First-principles data

Task: estimate the r2SCAN result for ZrTaAs (space group I4/mmm).
Answer: As 4p PDOS per atom integrated over occupied states 3.7 and band center ε_4p − E$_{F}$ of occupied As states -4.79 eV

Q: What does r2SCAN+U give for cubic MnNbF$_{6}$ (space group Fm$\bar{3}$m)?
A: The Mn 3d PDOS per atom integrated over occupied states is 5.1, the barycentre of the filled part of the Mn 3d band referenced to the valence band edge E$_{v}$ is -4.03 eV, the Nb 4d PDOS per atom integrated over occupied states is 2.5, the barycentre of the filled part of the Nb 4d band referenced to the valence band edge E$_{v}$ is -5.75 eV, the F 2p PDOS per atom integrated over occupied states is 5.6 and the barycentre of the filled part of the F 2p band referenced to the valence band edge E$_{v}$ is -6.88 eV.

Task: estimate the r2SCAN result for Ce5ON4 (space group Immm).
Answer: Ce 5d PDOS per atom integrated over occupied states 1.6, band center ε_5d − E$_{F}$ of occupied Ce states -2.76 eV, Ce 4f PDOS per atom integrated over occupied states 1.1, band center ε_4f − E$_{F}$ of occupied Ce states -0.76 eV, O 2p PDOS per atom integrated over occupied states 4.7 and band center ε_2p − E$_{F}$ of occupied O states -5.11 eV

Task: estimate the r2SCAN+rVV10 result for orthorhombic MgZnTe$_{2}$ (space group Pna2$_{1}$).
Answer: Zn 3d PDOS per atom integrated over occupied states 10, barycentre of the filled part of the Zn 3d band referenced to the valence band edge E$_{v}$ -6.54 eV, Te 5s PDOS per atom integrated over occupied states 1.9, barycentre of the filled part of the Te 5s band referenced to the valence band edge E$_{v}$ -10.58 eV, Te 5p PDOS per atom integrated over occupied states 5.2 and barycentre of the filled part of the Te 5p band referenced to the valence band edge E$_{v}$ -1.92 eV